Simulation summary

crystal; system; method; remark; log k (base 10, k in s⁻¹) for the surface reaction from the adsorbed state at 250 °C
OH-terminated amorphous SiO₂ (4.1 OH nm⁻²); "reaction O-[C3H9Si]* + Al(iBu)3 → O-Al(iBu)2* + [C3H9Si]iBu (Al(iBu)3 = triisobutylaluminium) at a full inhibitor layer of (dimethylamino)trimethylsilane (bound by SiMe3(NMe2) + H* → SiC3H9* + C2H7N; 2.8 per nm²), less one molecule per cell,, 1.45 nm² cell, gas at 10 Pa"; transition-state theory on rev-vdW-DF2//r2SCAN+rVV10; "not checked against measurements; one patch of a glass that a learned potential made; the slab has a lower form; with estimated vibrations"; -10.8
OH-terminated amorphous HfO₂ (6.7 OH nm⁻²); "reaction O-H* + ZrCp(NMe2)3 → O-Zr(C5H5)(NMe2)2* + HNMe2 (ZrCp(NMe2)3 = (cyclopentadienyl)tris(dimethylamido)zirconium) at a full inhibitor layer of butanethiol (bound by BuSH + OH* → C4H9S* + H2O; 3.3 per nm²), 1.19 nm² cell, gas at 10 Pa"; transition-state theory on rev-vdW-DF2//r2SCAN+rVV10; "not checked against measurements; a surface atom is drawn up, over an unknown barrier; from a constrained structure, not a true saddle; one patch of a glass that a learned potential made; with estimated vibrations"; -6.0
clean Cu(111) surface; "reaction Cu(hfac)2 → Cu(hfac)* + hfac* (Cu(hfac)2 = bis(hexafluoroacetylacetonato)copper) at a full inhibitor layer of butanethiol (bound by BuSH → C4H9S* + ½ H2; 6.1 per nm²), 1.48 nm² cell, gas at 10 Pa"; transition-state theory on rev-vdW-DF2//r2SCAN+rVV10; "not checked against measurements; a surface atom is drawn up, over an unknown barrier; from a constrained structure, not a true saddle; with estimated vibrations"; -6.8
TiN (100), bare; "reaction Mo(CO)6 → Mo(CO)5* + CO* at a full inhibitor layer of methanethiol (bound by MeSH → CH3S* + ½ H2; 6.2 per nm²), less one molecule per cell,, 1.78 nm² cell, gas at 10 Pa"; transition-state theory on rev-vdW-DF2//r2SCAN+rVV10; "not checked against measurements; with estimated vibrations"; -4.7